Calculated properties

formula, space group, system, method, remark, result
amorphous indium zinc oxide with an atomic In:Zn ratio of 5:1, -, "O atom (bonded to 4 In at 2.09 to 2.19 Å), no defects, quench #2", r2SCAN with semicore states, such values missed their lab check; a learned potential made the glass, electric quadrupole coupling constant C_Q of the O-17 nucleus 1.63 MHz
aqueous cleavage of the B-O bond of B(OH)2-OSi(OH)3 (a cluster model of borosilicate glass) by HF2⁻ with NH4⁺, -, "1 M pre-complexed etchant, +3 explicit H2O, associative route", PBE0-D3(BJ)/SMD//B3LYP-D4, this method missed its lab check, ΔG(separated reactants → product complex) at 25 °C -13.5 kJ mol⁻¹
Li3In2, R-3m, r2SCAN structure, HSE06 + Boltzmann transport with a constant mean free path, the same calculation in r2SCAN missed its lab check, Hall carrier density at 295 K from the absolute value of the average Hall coefficient 1.73 ×10²² cm⁻³; Hall mobility per nm of mean free path at 295 K 2.10 cm² V⁻¹ s⁻¹
Al3Ti, "I4/mmm, #139", "O interstitial defect, other low-energy O position, 1 Ti + 4 Al coordination, distance to nearest ideal Ti site 1.83 Å", r2SCAN meta-GGA, -, lowest of the three local vibrational mode energies of O (host atoms fixed) 31 meV; second-lowest of the three local vibrational mode energies of O (host atoms fixed) 31 meV; vibrational quantum hν of O in a rigid host (stiffest of three modes) 60 meV
amorphous gallium zinc oxide with an atomic Ga:Zn ratio of 1:1, -, "Ga atom (bonded to 3 O and 1 H; to 4 O without the defect; 1.64 Å from the defect) at an O vacancy holding two H (charge +2; as one H on metal and a hydroxyl; the missing O was bonded to 2 Ga and 1 Zn; nearest metals Ga at 1.7 Å, Ga at 2.1 Å, Zn at 2.2 Å, Zn at 3.3 Å and Zn at 3.5 Å)", LAK on r2SCAN geometries, such values missed their lab check; a learned potential made the glass, ⁷¹Ga QCC (C_Q) 18.1 MHz
CuAuSn, I4/mmm, "(001) top surface, current in that plane and perpendicular to [100], single crystal with fully diffuse surfaces", r2SCAN + a Boltzmann size-effect model, not checked against measurements; its bulk resistivity comes from a calculation that missed its lab check, 295 K resistivity of a 5 nm-thick film 15.2 μΩ cm; 295 K resistivity of a 10 nm-thick film 12.1 μΩ cm; 295 K resistivity of a 20 nm-thick film 10.5 μΩ cm
bare Mo(110) surface, -, "reaction [C6H17N2Si]* + Mo(C6H6)2 → [C6H17N2Si]Mo(C6H6)* + C6H6 at a full inhibitor layer of bis(dimethylamino)dimethylsilane (bound by SiMe2(NMe2)2 → SiC6H17N2* + ½ H2; 2.0 per nm²), A = 1.54 nm² per cell", r2SCAN+rVV10, "not checked against measurements; a spectator ligand has slipped on or left its metal; from a constrained structure, not a true saddle", reaction barrier from the adsorbed state 2.63 eV
amorphous Ta2O5 surface bearing 4.7 OH groups per nm², -, "reaction O-H* + HfCp2Cl2 → O-Hf(C5H5)2Cl* + HCl (HfCp2Cl2 = dichlorobis(cyclopentadienyl)hafnium), surface cell area 1.27 nm², p = 10 Pa", transition-state theory on ωB97M-V//r2SCAN+rVV10, r2SCAN+rVV10 missed its lab check on sticking probabilities; one patch of a glass that a learned potential made; the slab has a lower form; with estimated vibrations, "base-10 logarithm of the per-site net rate in s⁻¹ at 150 °C, assuming no competing reactions 2.7; base-10 logarithm of the per-site net rate in s⁻¹ at 250 °C, assuming no competing reactions 3.8; base-10 logarithm of the per-site net rate in s⁻¹ at 350 °C, assuming no competing reactions 3.3; base-10 logarithm of the per-site net rate in s⁻¹ at 450 °C, assuming no competing reactions 2.5"
monoclinic ZrO2, -, "Cu at the Zr position, ground-state configuration in each charge state", r2SCAN meta-GGA, not checked against measurements, ε(2-/3-) − E_v 3.31 eV; pressure coefficient of the (-2/-3) transition level relative to the valence band maximum 44 meV/GPa; d[E_C − ε(-2/-3)]/dP -44 meV/GPa
a-Si3N4 with 4.3 NH2/nm² and 4.3 NH/nm², -, "tricarbonyl(trimethylenemethane)ruthenium adsorbed on a full inhibitor layer of 1,2,4-triazole (bound by triazole + NH2* → C2H2N3* + NH3; 3.4 per nm²), less one molecule per cell,, A = 1.16 nm² per cell", r2SCAN+rVV10, one patch of a glass that a learned potential made; the slab has a lower form, "shortest hydrogen–nitrogen distance, from the molecule to an inhibitor 2.50 Å; precursor Ru height relative to the top of the undisturbed layer (highest heavy atom) 0.9 Å; net Bader charge on the adsorbed molecule -0.01 e"
thermal atomic layer deposition of rhodium on Rh(111) from alternating pulses of Rh(hfac)(CO)2 and N2H4, -, "doses: 10 Pa for 2 s then 100 Pa for 10 s, with 5 s purges, hfac: hexafluoroacetylacetonate", a mean-field microkinetic model on rev-vdW-DF2 (worse than guessing on published processes), "this model missed its lab check; the model has no sink for the precursor's carbon, so any that stays limits growth; self-limited growth", "net GPC (Rh, 300 °C) 3.3 atoms/nm²; net GPC (Rh, 400 °C) 3.1 atoms/nm²"
Cl-terminated Si(001)-(2×1) with one subsurface C atom directly below the reaction site, -, "reaction SiH4(g) + Cl* → H* + SiH3Cl(g) (exchange with a surface group; the two bonds swap partners) at a surface Si atom, A = 2.36 nm² per surface cell", r2SCAN+rVV10, not checked against measurements, "binding energy before reaction (negative if bound) -0.14 eV; energy of the separated products relative to the separated reactants -0.06 eV; reaction energy ΔE, separated reactants → adsorbed products (before desorption) -0.27 eV; desorption energy of the gaseous product 0.22 eV"
"AlN (wurtzite), Ga content 66.7% of cation sites", -, "zero stress, one Ga32Al16N48 special quasirandom structure (SQS)", DFT (PBEsol), -, "static dielectric constant perpendicular to c at fixed strain 9.43; c-axis static dielectric constant, strain-clamped 10.58"
the gas-phase dissociation PMe2(NHMe) → PMe2 + NHMe, -, -, B2GP-PLYP-D3(BJ)//ωB97X-D3(BJ), not checked against measurements, ΔE_diss(0 K) 3.14 eV
the gas-phase silylation Ni(acac)2 + SiH4 → Ni(SiH3)(acac) + Hacac, -, "Hacac: acetylacetone (enol), acac: acetylacetonate", ωB97X-D3(BJ), a ground state's spin is unsure, d(Ni-O) for the reacting bond of reactant 1 1.93 Å; Mayer's bond order for the reacting nickel-oxygen bond in the first-listed reactant 1.03; Hirshfeld charge q_Ni in reactant 1 0.42 e
Ta2Se, "P4/nmm, #129", cell and coordinates from the r²SCAN meta-GGA, DFT (PBEsol), "without dispersion, so weakly bound layers or chains may lie too far apart", ρ₀λ product along a (constant mean free path approximation) 18.8 ×10⁻¹⁶ Ω m²; ρλ along the c axis at constant λ 33.2 ×10⁻¹⁶ Ω m²; ρ_0λ from the directionally averaged conductivity in the constant-mean-free-path approximation 22.0 ×10⁻¹⁶ Ω m²